DFT results

rev-vdW-DF2//r²SCAN+rVV10 run on otherwise Cl-covered Si(001)-2×1, reaction BCl3(g) → BCl2* + Cl* (dissociative adsorption) at the two atoms of one dimer (bare Si and bare Si), 2.36 nm² cell (remark: not checked against measurements) finished: binding energy of the reactant to the surface (negative if bound) = -0.32 eV, energy change on forming the product from the separated reactants = -2.08 eV
rev-vdW-DF2 run on MoCl5 adsorbed on Mo(110) with an H precoverage of 5.3 nm⁻², 1.12 nm² cell (remark: this method missed its lab check on clean surfaces; it may split as it lands) finished: energy of adsorption (negative = exothermic) = -6.39 eV
GGA-PBEsol run on Sr-doped, O-deficient tetragonal HfO2 (P42/nmc) with Sr on 3.12% of cation sites and compensating vacancies on 1.56% of O sites, clamped to the polar phase's (111) plane at +3% biaxial strain, in its own lowest orientation, one quasi-random Hf31SrO63 cell (remark: the same calculation in r2SCAN+rVV10 missed its lab check; the tetragonal cell is distorted, and is tetragonal only on average) finished: energy difference from the polar Pca2_1 film, E − E_film(Pca2_1) = 10.0 meV per formula unit
PBE0-D3(BJ) run on gas-phase reaction BH2(NMe2) → BH(NMe2) + H finished: R(B-H_LG) in the reactant, LG = leaving group = 1.197 angstrom, total Wiberg-Mayer bond order to the leaving ligand = 0.98, relaxed bond force constant k_relaxed for the bond that dissociates = 369 N/m, q_Bader(LG), reactant (LG = leaving group) = -0.64 e, vertical electronic dissociation energy (unrelaxed fragments) = 451 kJ/mol